First-principles data

Task: estimate the DFT-PBE result for the FePdSi₂Zr(100) surface (I4̄m2) (thickness t = 5.8 Å) (remark: doubtful).
Answer: electron work function 4.39 eV